Computed values

[r2SCAN] Pd2Y(110) (space group Imma, #74): surface energy = 1.29 J/m2
[r2SCAN] Cu2NiSb2Zn(01-15) (space group R3m, #160), spin-paired calculation: surface energy = 0.85 J/m2
[r2SCAN] B2MoNb(102) (space group Amm2, #38): surface energy = 3.34 J/m2
[r2SCAN+rVV10] Cl6GaTa(0001) (space group R3, #146): surface energy = 0.10 J/m2